1. oxidation by aqueous H2O2 of the Si-Si bond at a (100)-like SiH(OH)-Si edge site of the H-terminated Si10 cage model of silicon, extra explicit H2O: 3, etchant: 1 mol/L, reaction type: multistep oxidation: ωB97M-V/SMD//B3LYP-D4 (remark: this method missed its lab check; in ωB97M-V/SMD it lies below a neighboring minimum, so is no barrier from that side) Gibbs free energy difference ΔG at 25 °C of transition state 1 (Si-O formation accompanied by H transfer) with respect to the sum of the isolated reactants 69.2 kJ mol⁻¹
2. reaction in water in which HF and H3O⁺ jointly split the Ge–N bond of a Ge(OH)3-NH2 cluster mimicking an oxidized germanium nitride surface, associative mechanism, 3 additional explicit waters, preformed etchant complex at 1 mol/L: LC-ωPBE-D3(BJ)/SMD//B3LYP-D4 (remark: this method missed its lab check; in ωB97M-V/SMD it lies below a neighboring minimum, so is no barrier from that side) Gibbs free energy difference ΔG at 25 °C of transition state 1 (Ge-F formation accompanied by H transfer) with respect to the sum of the isolated reactants -11.5 kJ mol⁻¹
3. cleavage of the Ti–O bond of Ti(OH)3–OSi(OH)3, a molecular model of titanium silicate, by HF together with H3O⁺ in water, route starting with metal binding of the new group, in 1 M pre-associated etchant with 3 extra explicit solvent waters: PBE0-D3(BJ)/SMD//B3LYP-D4 (remark: this method missed its lab check; in ωB97M-V/SMD it lies below a neighboring minimum, so is no barrier from that side; includes the metal's uptake of water; the metal may hold too few waters; forms with a further bridge, which can be much lower, were left out) Gibbs free energy difference ΔG at 25 °C of transition state 1 (Ti-F formation accompanied by H transfer) with respect to the sum of the isolated reactants -1.1 kJ mol⁻¹
4. Ge-Ge bond-breaking attack of HF2⁻(aq) on the GeH2F-GeH3 cluster model of germanium, 3 additional explicit H₂O, etchant at 1 mol L⁻¹, associative reaction path: r²SCAN-D4/SMD//B3LYP-D4 (remark: this method missed its lab check; no saddle was found, so a constrained structure stands in for it) activation free energy from the separated reactants to the first transition state (Ge–F bond formation) at 25 °C 33.3 kJ mol⁻¹
5. aqueous cleavage of the Si-O bond of SiF-O at a corner of the cage Si4O6, whose other corners bear H (a cluster model of SiO2) by F⁻, 3 additional explicit H₂O, etchant at 1 mol L⁻¹, associative reaction path: PBE0-D3(BJ)/SMD//B3LYP-D4 (remark: this method missed its lab check; in ωB97M-V/SMD it lies below a neighboring minimum, so is no barrier from that side) activation free energy from the separated reactants to the first transition state (Si–F bond formation) at 25 °C 39.7 kJ mol⁻¹
6. aqueous GeCl3-OGeH3 + F⁻ reaction (Ge–O cleavage, GeO2 cluster model), 3 additional explicit H₂O, etchant at 1 mol L⁻¹, associative reaction path: ωB97M-V/C-PCM//B3LYP-D4 (remark: this method missed its lab check; in ωB97M-V/SMD it lies below a neighboring minimum, so is no barrier from that side) activation free energy from the separated reactants to the first transition state (Ge–F bond formation) at 25 °C 45.2 kJ mol⁻¹
7. aqueous cleavage of the Si-O bond of SiH-O at a corner of the cage Si4O6, whose other corners bear H (a cluster model of hydrogen silsesquioxane) by F⁻, 3 additional explicit H₂O, etchant at 1 mol L⁻¹, associative reaction path: LC-ωPBE-D3(BJ)/SMD//B3LYP-D4 (remark: this method missed its lab check; no saddle was found, so a constrained structure stands in for it; in ωB97M-V/SMD it lies below a neighboring minimum, so is no barrier from that side) activation free energy from the separated reactants to the first transition state (Si–F bond formation) at 25 °C 40.6 kJ mol⁻¹